vdW-DF3-opt2 predicts that Sr4Te3 [R-3m] has a heat of formation of -1.48 eV per atom. HSE06 predicts that Tl2HfSe3 [P21/m] has a computed energy band gap of 1.03 eV. r²SCAN+rVV10 gives MgP2N4 [I-4] a volume of 10.7 Å3/atom. LDA gives Cu5Au6 [Immm] a bulk modulus B_0 of 169 GPa.